Calculated properties

Crystal & Case & Theory & Remark & Result \\
\hline
a-HfO$_{2}$ on a-Al$_{2}$O$_{3}$ & interstitial H (charge +1; 1.9 Å into the amorphous Al2O3 from the interface; nearest its centre are H at 0.0 Å, O at 1.0 Å and O at 2.3 Å) in a stack & PBEsol on HSE06 geometries & atoms' shifts narrowly missed their lab check; one small model of the interface & initial-state O 1s binding-energy shift caused by the defect (one atom 3.1 Å from the defect's centre) 0.51 eV; initial-state O 1s binding-energy shift caused by the defect (one atom 3.2 Å from the defect's centre) 0.44 eV; initial-state O 1s binding-energy shift caused by the defect (one atom 3.3 Å from the defect's centre, the lower in value of 2 sorts there) 0.22 eV \\
H-H bond scission in adsorbed H$_{2}$ to give 2 H* on Rh(211) precovered by 5.6 Cl nm⁻² & supercell area of 1.07 nm² & harmonic transition-state theory on RPBE//rev-vdW-DF2 & - & log10 of the forward rate constant in s⁻¹ (200 °C) 13.0; log10 of the forward rate constant in s⁻¹ (300 °C) 13.1; log10 of the forward rate constant in s⁻¹ (400 °C) 13.1; log10 of the backward rate constant in s⁻¹ (300 °C, per site at unit coverages) 9.6; log10 of the reaction probability per collision from the gas (300 °C, if the layer doesn't block it) -1.5 \\